First-principles data

| compound | space group | measured | theory | result |
|---|---|---|---|---|
| Ba2VSeS4 | C2/m | - | r²SCAN+rVV10 | theoretical density 4.04 g/cm3; atomisation energy per atom 4.72 eV/atom |
| rhombohedral WMn3O6 | No. 146 | - | HSE06 | calculated E_g^dir 2.94 eV |
| tetragonal GaRu4V2As | No. 123 | - | r2SCAN | E_form -0.41 eV/atom |
| tetragonal TmLiF4 | No. 125 | - | r2SCAN | theoretical density 6.21 g/cm3; formation energy ΔE_cp relative to the most competing phases 20 meV atom⁻¹ |
| monoclinic K2(HF)3(HF2)F·H2O | No. 12 | - | r²SCAN+rVV10 | magnetic moment per atom 0.00 μ_B/atom |
| 1T-Nb2CS2 | No. 164 | - | r²SCAN+rVV10 | theoretical density 5.20 g/cm3; atomisation energy per atom 6.49 eV/atom; density of states at the Fermi energy 0.152 per eV per atom |
| hexagonal GaMnLa3Se7 | No. 173 | - | r2SCAN | theoretical density 5.80 g/cm3; formation energy ΔE_cp relative to the most competing phases -29 meV atom⁻¹; atomisation energy per atom 4.77 eV/atom |
| VBr2 | Fd-3m | VBr2 (CdI2 type, P-3m1): formation enthalpy = -83 kcal/mol, or -1.2 eV/atom (298 K) | r²SCAN+U | E_form -1.21 eV/atom |
| monoclinic PaYSe4 | No. 10 | - | r²SCAN+rVV10 | E_form -1.77 eV/atom |
| rhombohedral BeNi2Nb | No. 166 | - | r2SCAN | E_form -0.30 eV/atom |
| orthorhombic ZrNaNSe | No. 59 | - | GW (G0W0@r²SCAN) | calculated VBM–CBM gap 2.53 eV |
| rhombohedral B6Se | No. 166 | - | HSE06 | calculated VBM–CBM gap 0.67 eV |
| orthorhombic PdCs2As2 | No. 63 | - | r²SCAN+rVV10 | theoretical density 5.12 g/cm3; formation energy ΔE_cp relative to the most competing phases 210 meV atom⁻¹; atomisation energy per atom 2.87 eV/atom; density of states at the Fermi energy 0.43 per eV per atom |
| tetragonal Au2IBr | No. 113 | - | HSE06 | calculated E_g^dir 2.44 eV |
| orthorhombic NiHfGe | No. 62 | - | PBE | E_form -0.73 eV/atom |
| hexagonal CdKAs | No. 194 | - | HSEsol | magnetic moment per atom 0.00 μ_B/atom |